interstitial O in amorphous InGaZnO4, charge 0, as a peroxide ion, with O bonded to Ga at 1.86 Å, Ga at 2.25 Å, and O bonded to Zn at 1.92 Å
functional: r2SCAN meta-GGA
remark: a learned potential made the glass
distance between the two bonded oxygen atoms: 1.496 Å
harmonic frequency of the defect's highest localized mode with the host clamped: 860 1/cm
mean atoms-in-molecules (AIM) charge of that oxygen: -0.71 e